DFT results

When Mo(C6H6)(CO)3* → Mo(CO)3* + C6H6* on NH/Mo(110) (NH precoverage = 9.1 nm⁻²) (supercell area of 1.75 nm²) is calculated with harmonic transition-state theory on optB88-vdW//rev-vdW-DF2 (remark: the same calculation in rev-vdW-DF2 missed its lab check on clean surfaces' barriers; counts from the reactant's rearranged layer; the top may be too high, as its layer is in a higher form than the reactant's; only an estimate, as no saddle converged; may be too fast, as any rise to the separated fragments isn't counted), the log10 of the unblocked reaction probability per gas-surface encounter at 300 °C (no blocking by the layer) is 0.0. When the reaction Ru(C6H6)(chd)* → Ru(chd)* + C6H6* on Ru(0001) precovered with 7.5 CO per nm² (1.59 nm² cell, chd: 1,3-cyclohexadiene) is calculated with harmonic transition-state theory on optB88-vdW//rev-vdW-DF2 (remark: the same calculation in rev-vdW-DF2 missed its lab check on clean surfaces' barriers; the path may rise further; any barrier to entering the layer is left out; only an estimate, as no saddle converged; may be too fast, as any rise to the separated fragments isn't counted), the log10 of the unblocked reaction probability per gas-surface encounter at 300 °C (no blocking by the layer) is 0.0.